First-principles data

Within rev-vdW-DF2, Bi5AsSb2Se4Te8 (space group Pm) (remark: doubtful: the cells may differ in a second way, such as a distortion that only some of them made, so their differences needn't come from the stated change) is found to have a mixing enthalpy with respect to R3m Bi3SbSe2Te4 and R3m As3SbSe2Te4 of 8.971 meV per atom.